Compound	Symmetry	Case	Theory	Remark	Result
InGaZnO4	No. 10	pair made of a vacant zinc site and an aluminum-for-zinc substitution (Va(Zn)–Al(Zn)), Ga and Zn ordered in rows, charge 0, spin 1/2, about C1 symmetry, nucleus: Zn with 4 O at 1.97 to 2.00 Å, 2.0 Å from the atom with the most spin	HSE06	this charge is never the stable one	C_Q(⁶⁷Zn) 10.3 MHz; EFG asymmetry parameter η 0.37; atomic spin population (Voronoi partitioning) 0.001 electrons; site-projected net spin of s character (PAW sphere) -0.004 electrons; site-projected net spin of p character (PAW sphere) -0.006 electrons; d contribution to the site's PAW-sphere spin magnetisation 0.009 electrons
wurtzite ZnO	P63mc	vacancy of Zn, charge 0, spin 1, about Cs symmetry, nucleus: Zn with 4 O at 1.94 to 2.00 Å, 2.0 Å from the atom with the most spin, mean of 2 alike, the lower in isotropic coupling's size of 2 such	DD-PBE0 on HSE06 geometries	-	C_Q(⁶⁷Zn) 17.1 MHz; atomic spin population (Voronoi partitioning) 0.005 electrons